compound, system, theory, remark, result
(110)-oriented GaAs whose outermost Ga atoms each carry one OH and whose outermost As atoms each carry one H, "F atom (in F5W; bonded to W; F-W 1.85 Å; one of 4 alike) of the adsorbed product of the step O-H* + WF6 → O-WF5* + HF, θ = 0.74 nm⁻²", PBEsol ΔSCF on r2SCAN+rVV10 geometries, "not checked against measurements; the surface is metastable, as it has a lower form; the product may have lower forms; less sure, as electrons probably drifted into a level that the hole pulls down", F 1s binding energy shift relative to F bonded to W in gas-phase WF₆ -2.98 eV
elementary step Ni(CH₂CHCH₂)* + O* → Ni(CH₂CHCH)* + OH* on Ni(111), -, rev-vdW-DF2, this method puts whole depositions too far uphill, ΔE of reaction with adsorbates at infinite separation 0.14 eV